Formula  Space group  Case  experimental value  Method  Remark  Ionization potential [eV]
Hg2ZnSTe2  Imm2, orthorhombic  (010)-oriented surface, 8.8 Å film  -  DFT-PBEsol  -  4.9
zirconium oxide  P42/nmc, tetragonal  (100)-oriented surface, 3.6 Å film  -  DFT-PBEsol  -  6.1
ZrSn2S6 (zirconium tin sulfide)  C2/m, monoclinic  2D sheet, 2 layers  -  r2SCAN+D3(BJ)  -  6.9
W2S3Se  Pm, monoclinic  2D sheet, 2 layers  -  rev-vdW-DF2  doubtful  5.8
HfTiS4 (hafnium titanium sulfide)  P2/m, monoclinic  2D sheet, 1 layer  -  DFT (LDA)  -  6.2
cubic argentous oxide  -  (111)-oriented surface, 8.1 Å film  -  DFT (LDA)  -  5.5
scheelite zirconium orthogermanate  -  (001)-oriented surface, 10.5 Å film  -  DFT-PBE  -  7.5
ZnInAlS4 (zinc indium aluminum sulfide)  R3m, rhombohedral  (11-20)-oriented surface, 5.9 Å film  -  DFT-HSE06  doubtful: the cells may differ in a second way, such as a distortion that only some of them made, so their differences needn't come from the stated change  6.6
Mo3InTe3  P63/m  (0001) surface, 9.2 Å film  -  DFT-r2SCAN  -  4.6
Hf2SnS6 (hafnium tin sulfide)  -  V_Hf[0] in a sheet, 27-atom cell  -  RPBE  doubtful  6.4
bismuth selenide chloride  Pnma, orthorhombic  (001)-oriented surface, 7.8 Å film  -  DFT (LDA)  -  6.3
InGaAsP  Pmc21, orthorhombic  (010)-oriented surface, 14.3 Å film  -  HSE06@PBE  -  5.2
CaGaGeH  P3m1, trigonal  (11-20)-oriented surface, 8.3 Å film  -  revPBE  -  4.1
InGaSe2 (indium gallium selenide)  P-3m1, trigonal  2D sheet, 1 layer  -  PBE+D3(BJ)  doubtful  5.8
SnSSe  P3m1  sheet, 2 layers  -  r2SCAN+rVV10  -  6.3
TiSn2Se6  R-3  sheet, 2 layers  -  DFT-r2SCAN  doubtful: the cells may differ in a second way, such as a distortion that only some of them made, so their differences needn't come from the stated change  6.2
HfSnSe4 (hafnium tin selenide)  C2/m, monoclinic  2D sheet, 2 layers  -  PBE+D3(BJ)  -  5.7
wurtzite zinc monoselenide  P63mc, hexagonal  (10-10)-oriented surface, 10.5 Å film  ZnSe (F-43m): ionisation energy = 6.7 eV (approximate value)  DFT-PBE  -  5.7
rock-salt CaS  Fm-3m  (001) surface, 8.5 Å film  -  DFT-PBEsol  -  4.8
SnO2  -  sheet  -  DFT-HSE06  -  9.6
scheelite-type NaO4I  -  (001)-oriented surface, 8.5 Å film  -  DFT (LDA)  -  8.5
rutile germanium oxide  -  (001)-oriented surface, 5.8 Å film  -  DFT (LDA)  -  8.4
Al5P3As2  Imm2, orthorhombic  (100)-oriented surface, 7.9 Å film  -  PBE+D3  -  5.8
zinc blende tin monocarbide  F-43m, cubic  (110)-oriented surface, 7.2 Å film, hydrogen-capped  -  DFT-PBE  -  4.6